Simulation summary

With PBEsol ΔSCF on r2SCAN+rVV10 geometries, we obtain for a Hf atom (in C2H7HfNO; bonded to O and N, and to 3 O of the surface) of the adsorbed product of the step (O)2Hf(NMe2)2* + H2O → (O)2Hf(NMe2)(OH)* + HNMe2 (earlier: Hf(NMe2)4 binds at O-H and loses NMe2 as HNMe2, then the grafted group loses NMe2 as HNMe2 to another O-H) on hydroxylated monoclinic HfO2(-111) surface (2.3 terminal OH/nm², 2.3 bridging OH/nm²) (adsorbate coverage of 0.76 per nm²) (remark: not checked against measurements; the product may have lower forms; less sure for a transition metal in a compound) a core-level Hf 4f7/2 binding-energy shift (relative to Hf bonded to 4 N in gaseous Hf(NMe2)4) of 0.71 eV.